Computed values

Zr4HfC5 in C2/m, titanium dopant on a zirconium site (site 1 of 2), 1 of 12 replaced by r2SCAN+SOC (remark: doubtful: it includes the strain energy of another functional's geometry) => substitution energy 0.6 eV
HoNa3Cl6(0 0 1) slab in P21/c, film 10.1 angstroms in thickness by DFT-PBEsol (remark: doubtful: the cells may be in different spin or electronic states, so their differences needn't come from the stated change) => E_surf 0.2 J/m²
BiPd8P3 in Cm by DFT-PBEsol => volume 16 Å3/atom
In3Sc2N5(11-20) slab in R3m, film 5.2 angstroms in thickness by DFT-r2SCAN => CBM depth below vacuum 3.6 eV
yttrium iridate in Fd-3m, nitrogen dopant on an oxygen site (next to 2 Ir), 1 of 28 replaced by DFT-r2SCAN => lattice parameter a 10.17 Å, mean dopant–neighbour distance over the 2 closest atoms 1.773 Å, relative change in volume per atom 0.443 %
aluminum antimonide in F-43m, lithium dopant on an aluminum site, 1 of 27 replaced by DFT-PBEsol (remark: doubtful) => substitution energy 0.9 eV
NiIrSe4 in C2/m, ultrathin sheet, layer count 2 by r2SCAN+D3(BJ) => cleavage energy E_cl 0.8 J/m²
delafossite CuScO2 in R-3m, aluminum dopant on a copper site, 1 of 7 replaced by DFT-HSE06 (remark: doubtful: it includes the strain energy of another functional's geometry) => substitution energy -0.3 eV
Cu3Pt4Co in P1 by DFT-r2SCAN => magnetization M 0.3 μB per atom
Cd6HgSeTe6 in R3m, Br substituting for Te (site 4 of 6), 1 in 18 by DFT-HSE06 => calculated electronic gap between occupied and empty levels 0.000 eV
InZr3CN in P-3m1, neutral zirconium vacancy defect (next to 3 C), 36-atom simulation cell, with respect to the elemental phases by DFT-PBEsol => energy of formation 5.5 eV
Cu4Co3 in I4mm by PET-OMat-S (machine-learned potential) (remark: without LO-TO splitting) => top zone-centre optical mode 273 cm-1
B2 osmium monosilicide, neutral osmium vacancy defect, Si-rich case, periodic cell with 32 atoms by DFT-PBEsol => energy of formation 1.1 eV
CuAg in R-3m by DFT-r2SCAN => lattice parameter a 2.777 Å, lattice parameter c 13.10 Å, density 9.761 g/cm3, mean NN distance 2.708 Å, shortest interatomic distance 2.708 Å; vs measured: CuAg (amorphous): density = 9.75 g/cm³ (metallic glass)
CuAsSe in Pnma, Ge substituting for As, 1 in 8 by r2SCAN+SOC => N(E) within ~0.4 eV of E_F 0.191 states/eV per atom
Ga6YLa2 in R-3m by DFT-HSE06 => enthalpy of formation -0.8 eV/atom
MoW2Ge2Si4(1 1 0) slab in I4mm, film 4.6 angstroms in thickness by DFT-PBEsol => E_surf 2.2 J/m²
AlAuS2 in P42/m by DFT-PBEsol => conduction-band effective mass 0.51 m_0
Ni8Ir2Fe(1 0 0) slab in C2/m, film 12.3 angstroms in thickness by BLYP (remark: doubtful: it includes the strain energy of another functional's geometry) => E_surf 2.3 J/m²
SnGe2(0 0 1) slab in I41/amd, 9.0 Å thick hydrogen-passivated film by r2SCAN+SOC => ionisation energy 4.7 eV
LaZnPS in R-3m by DFT-HSE06 => calculated direct band gap 0.953 eV, orientationally averaged effective hole mass (harmonic average) 0.418 m_0
Co6CuAg in Pmm2 by HSE12 => N(E) within ~0.4 eV of E_F 0.265 states/eV per atom, electron spin polarization in an energy window around E_F -12.78 %, max. atomic spin moment m_s 2.390 μB
In3Ru, (100) slab, ~7 Å thick by BEEF-vdW => work function φ 4.2 eV
TiHfN(11-20) slab in P3m1, film 6.2 angstroms in thickness by r2SCAN+SOC => N(E) within ~0.2 eV of E_F 0.708 states/eV per atom